| formula | space group | case | functional | result |
|---|---|---|---|---|
| OsSiAsP | Pnma, orthorhombic | - | DFT (r2SCAN) | formation energy -0.3 eV/atom |
| GaAl3P4 | P3m1 | (10-10) surface | DFT (r2SCAN) | surface formation energy 0.9 J/m2 |